First-principles data

crystal, symmetry, system, theory, remark, result
CH2-bridged OSG (SiCOH) with CH2 at 25% of the bridging sites (modeled as Si32C16O48H32), -, "one CH4 molecule, at the minimum-energy site of one simulation cell, centre 2.81 Å from the closest atom of the guest-free glass, closest contact H···H = 2.49 Å", r²SCAN on r²SCAN+rVV10 geometries, not checked against measurements; the glass is a bond-switching model, "incorporation energy E_inc (free-gas reference, negative means bound) -0.09 eV"
excess Ru atom dissolved in porous OSG (SiCOH) at two methyl groups per three Si, -, "in charge state +1, EF = (E_VBM + E_CBM)/2, averaged over the most favourable site per cell", DD-PBE0 on r²SCAN geometries, not checked against measurements; the glass is a bond-switching model, solution energy relative to an isolated Ru atom -1.82 eV
Ir, Fm-3m, "C_i, most favorable C site, 6-fold coordinated by Ir, μ_C = μ(diamond)", r²SCAN+rVV10 on rescaled r²SCAN geometries, the same calculation in r2SCAN missed its lab check on heats of solution, solution energy without ZPE correction 2.82 eV
amorphous-phase HfSiO4, -, "one H2O molecule, lowest-energy site in one cell, centered 2.5 Å from the nearest atom of the pristine glass, shortest contact H–O 1.63 Å", r²SCAN+rVV10, "not checked against measurements; a learned potential made the glass; for the intact gas, which may also react with the glass", "incorporation energy E_inc (free-gas reference, negative means bound) -1.27 eV; vibrational zero-point contribution to the solution energy E_sol 0.11 eV"
AlTi, P4/mmm, "N_i, lowest-energy site, N coordinated by 2 Al and 4 Ti, relative to gas-phase N2", r²SCAN, "not checked against measurements; run without spin, though r2SCAN would give the crystal moments", solution energy without ZPE correction -2.30 eV; E_sol (with ZPE) -2.28 eV
an extra Ba atom in hydrogenated amorphous silicon carbonitride (SiCN:H) with 39% H, -, "charge +2, Fermi level at mid-gap, mean over cells' lowest sites", HSE06 on r²SCAN geometries, not checked against measurements; the glass is a bond-switching model; the glass settled further in some cells, solution energy relative to an isolated Ba atom -2.15 eV
densified form of amorphous SiO2, -, "one Cl2 molecule, lowest-energy site in one cell, centered 2.75 Å from the nearest atom of the pristine glass, shortest contact Cl–O 2.80 Å", PBE0-D3(BJ) on r²SCAN+rVV10 geometries, "not checked against measurements; the glass is a bond-switching model; for the intact gas, which may also react with the glass", "incorporation energy E_inc (free-gas reference, negative means bound) -0.03 eV"
Nb2N, P-31m, Si_i, RPBE on r²SCAN geometries, "not checked against measurements; a lower, disordered structure isn't counted; it pushes an atom of N off its site", E_sol(Si) vs. bulk Si 3.20 eV
an extra In atom in porous organosilicate glass (SiCOH) with two methyl groups to three Si, -, "charge +1, Fermi level at mid-gap, mean over cells' lowest sites", DD-PBE0 on r²SCAN geometries, not checked against measurements; the glass is a bond-switching model, solution energy relative to an isolated In atom -2.01 eV
AlNi, Pm-3m, "F_i, lowest-energy site, F coordinated by 2 Al and 2 Ni, relative to gas-phase F2", RPBE on rescaled r²SCAN geometries, not checked against measurements, solution energy without ZPE correction 0.40 eV; dissolution energy with r2SCAN zero-point correction 0.43 eV
Al2Cu, I4/mcm, "Li_Al, element-rich limits at μi = μi(pure element) or where a vacancy formation energy reaches zero, other compounds neglected", PBEsol on r²SCAN geometries, not checked against measurements, heat of solution of bulk lithium at the Cu-rich limit -0.12 eV; heat of solution of bulk lithium at the Al-rich limit 0.14 eV
Ta, P42/mnm, interstitial Co, optB86b-vdW on r²SCAN geometries, not checked against measurements, E_sol(Co) vs. bulk Co 1.14 eV
ZrB2, P6/mmm, "Co_B, element-rich limits at μi = μi(pure element) or where a vacancy formation energy reaches zero, other compounds neglected", optB86b-vdW on r²SCAN geometries, not checked against measurements; may not be converged with the cell's size, heat of solution of bulk cobalt at the Zr-rich limit 1.24 eV; heat of solution of bulk cobalt at the B-rich limit 2.82 eV
amorphous InGaZnO4 with one added Pb atom, -, "in charge state +2, EF = (E_VBM + E_CBM)/2, averaged over the most favourable site per cell", r²SCAN, not checked against measurements; a learned potential made the glass, incorporation energy with respect to bulk Pb -1.88 eV; solution energy relative to an isolated Pb atom -4.69 eV
amorphous ZrO2 with one added Ru atom, -, "in charge state -1, EF = (E_VBM + E_CBM)/2, averaged over the most favourable site per cell", PBEsol on r²SCAN geometries, not checked against measurements; a learned potential made the glass; this method may prefer other sites, incorporation energy with respect to bulk Ru 4.53 eV; solution energy relative to an isolated Ru atom -3.24 eV
Al3Ru2, I4/mmm, "N bound to the Ru vacancy, N adjacent to 5 Al, relative to the defect-free crystal and gas-phase N2, pure Ru as reservoir for the removed Ru", r²SCAN+rVV10 on rescaled r²SCAN geometries, not checked against measurements, solution energy without ZPE correction 1.86 eV; dissolution energy with r2SCAN zero-point correction 1.89 eV
TiSi2, Fddd, Sn_Si, optB86b-vdW on r²SCAN geometries, not checked against measurements, solution energy of Sn relative to bulk Sn and bulk Si 1.30 eV
interstitial Ga in amorphous SiBCN containing 8% H, -, "in charge state +3, EF = (E_VBM + E_CBM)/2, averaged over the most favourable site per cell", r²SCAN+rVV10 on r²SCAN geometries, not checked against measurements; the glass is a bond-switching model; the guest binds to a flaw of the glass in some cells; the glass settled further in some cells, incorporation energy with respect to bulk Ga 2.49 eV; solution energy relative to an isolated Ga atom -0.54 eV
ZrN, Fm-3m, Al_Zr, r²SCAN, not checked against measurements, solution energy of Al relative to bulk Al and bulk Zr 2.44 eV
an extra Al atom in amorphous GeO2, -, "charge +2, Fermi level at mid-gap, mean over cells' lowest sites", DD-PBE0 on r²SCAN geometries, not checked against measurements; a learned potential made the glass, solution energy relative to an isolated Al atom -6.78 eV
P-doped amorphous SiO2 (PSG) with eight Si atoms for every P atom (simulation cell Si32P4O74), -, "one Cl2 molecule, lowest-energy site in one cell, centered 2.67 Å from the nearest atom of the pristine glass, shortest contact Cl–O 2.84 Å", r²SCAN+rVV10, not checked against measurements; the glass is a bond-switching model, "incorporation energy E_inc (free-gas reference, negative means bound) -0.09 eV; vibrational zero-point contribution to the solution energy E_sol 0.04 eV"
amorphous Na2Si2O5 with one added Cu atom, -, "in charge state -1, EF = (E_VBM + E_CBM)/2, averaged over the most favourable site per cell", DD-PBE0 on r²SCAN geometries, not checked against measurements; a learned potential made the glass, solution energy relative to an isolated Cu atom 1.30 eV
IrO2, P4_2/mnm, Ru_Ir, optB86b-vdW on r²SCAN geometries, not checked against measurements, solution energy of Ru relative to bulk Ru and bulk Ir -0.83 eV
an extra La atom in fluorosilicate glass (SiOF) with 7% F, -, "charge 0, mean over cells' lowest sites", r²SCAN, not checked against measurements; the glass is a bond-switching model, incorporation energy with respect to bulk La 0.34 eV; solution energy relative to an isolated La atom -3.59 eV